First-principles data

Compound, Symmetry, Functional, Mean distance from K to its 12 nearest neighbours [Å]
AcAs4K2LaLi4, "C2/m, no. 12", PBEsol, 3.455